DFT results

r2SCAN+rVV10 gives cubic ordered ZnTe0.75Se0.25 in P-43m a mass per unit volume of 5.62 g/cm³, an energy relative to competing phases of 17 meV atom⁻¹ and an atomization energy per atom of 2.69 eV per atom.
DFT (r2SCAN) gives orthorhombic BCa2HN2 in Pnma a mass per unit volume of 2.39 g/cm³ and an atomization energy per atom of 4.89 eV per atom. In experiments on it, the density is 2.365 g/cm³ (orthorhombic, calculated from X-ray cell).
DFT (r2SCAN) gives Ca4MgSn3 in I4/mcm a mass per unit volume of 3.93 g/cm³, an energy relative to competing phases of 13 meV atom⁻¹, an atomization energy per atom of 3.18 eV per atom and a density of states at the Fermi level of 0.84 per eV per atom.
r2SCAN+rVV10 predicts that Nb16Sn5C12 in P-6m2 has a mass per unit volume of 8.12 g/cm³, an energy relative to competing phases of 27 meV atom⁻¹, an atomization energy per atom of 7.19 eV per atom and a density of states at the Fermi level of 0.39 per eV per atom.